Calculated properties

Q: What does PET-OMat-S (machine-learned potential) give for Sm2YCdZn4 in #166?
A: The bulk elastic modulus is 58 GPa.

Q: What does MACE-MPA-0 (machine-learned potential) give for Sr3SnTi2O9 in P-3m1?
A: The bulk elastic modulus is 161 GPa.

Q: What does PET-MAD-S 1.6 (machine-learned potential) give for Li6SiWTe8 in #111 (+1.6% biaxial strain in the (001) plane)?
A: The atomic volume is 37.0 Å³ per atom.

Q: What does PET-OMat-S (machine-learned potential) give for Au2InAs in Pmn21?
A: The atomic volume is 21.2 Å³ per atom.

Q: What does PBEsol give for BaPbTiO4 in #107?
A: The formation energy is -2.54 eV/atom.

Task: estimate the PBE result for ordered Hf0.5Ti0.5O2 in #115.
Answer: atomic volume 10.8 Å³ per atom

Q: What does PBEsol give for Mg3Se2Te in #156 (+1.5% biaxial strain in the (0001) plane, other dimensions held)?
A: The elastic strain energy is 3.446 meV atom⁻¹ and the average in-plane normal stress (+ tensile, − compressive) is 1.396 GPa.

Q: What does PBEsol give for spinel cadmium chromite (no spin)?
A: The a is 8.475 Å, the density is 6.119 g/cm^3 and the average nearest-neighbor distance ⟨dNN⟩ is 1.989 Å.
When CdCr2O4 (Fd-3m) is measured, the density is 5790 kg/m³. When CdCr2O4 (spinel, Fd-3m) is measured, a = 8.567 Å.